formula, symmetry, method, result
orthorhombic Rb2Hg3Se4, No. 72, r2SCAN+rVV10, elastic constant C44 12.4 GPa; elastic constant C55 2.6 GPa; elastic constant C66 17.4 GPa
tetragonal Ca9Al4, No. 87, r2SCAN, elastic constant C11 40.7 GPa; elastic constant C12 24.3 GPa; elastic constant C13 17.8 GPa; elastic constant C33 60.4 GPa; elastic constant C44 22.8 GPa; elastic constant C66 8.5 GPa
monoclinic C8H40N4O16P4, No. 14, r2SCAN+rVV10, elastic constant C11 44.5 GPa; elastic constant C12 12.5 GPa; elastic constant C13 14.6 GPa; elastic constant C22 36.6 GPa; elastic constant C23 9.1 GPa; elastic constant C33 48.7 GPa
triclinic C13H18N2O7, No. 1, r2SCAN+rVV10, elastic constant C44 8.7 GPa; elastic constant C55 12.8 GPa; elastic constant C66 5.7 GPa; elastic constant C14 -0.8 GPa; elastic constant C15 -8.5 GPa; elastic constant C16 0.1 GPa
Zn(O2)F2, P2/c, r2SCAN+rVV10, elastic constant C11 23.6 GPa; elastic constant C12 7.8 GPa; elastic constant C13 8.1 GPa; elastic constant C22 82.5 GPa; elastic constant C23 31.6 GPa; elastic constant C33 84.5 GPa
Zr3MnRh2, P4/mmm, r2SCAN, elastic constant C11 177 GPa; elastic constant C12 119 GPa; elastic constant C13 103 GPa; elastic constant C33 181 GPa; elastic constant C44 47.2 GPa; elastic constant C66 46.9 GPa
monoclinic ordered Ba2.5Sr0.5Bi2, No. 12, r2SCAN+rVV10, elastic constant C46 0.2 GPa
orthorhombic Fe3B4, No. 71, r2SCAN, elastic constant C11 362 GPa; elastic constant C12 174 GPa; elastic constant C13 164 GPa; elastic constant C22 512 GPa; elastic constant C23 170 GPa; elastic constant C33 525 GPa
Ti2Mn2Ir2ZnAl, P-4m2, r2SCAN, elastic constant C11 307 GPa; elastic constant C12 50.1 GPa; elastic constant C13 138 GPa; elastic constant C33 222 GPa; elastic constant C44 108 GPa; elastic constant C66 12.5 GPa
Ta8Nb2Al, P-1, r2SCAN, elastic constant C44 56.0 GPa; elastic constant C55 45.6 GPa; elastic constant C66 45.5 GPa; elastic constant C14 1.1 GPa; elastic constant C15 -0.8 GPa; elastic constant C16 3.0 GPa
LaMnGaO5, Pbam, r2SCAN+U, elastic constant C44 59.9 GPa; elastic constant C55 75.2 GPa; elastic constant C66 82.3 GPa
β-ZnP2, P21/c, r2SCAN, elastic constant C44 34.0 GPa; elastic constant C55 54.0 GPa; elastic constant C66 57.8 GPa; elastic constant C15 -5.7 GPa; elastic constant C25 7.2 GPa; elastic constant C35 1.7 GPa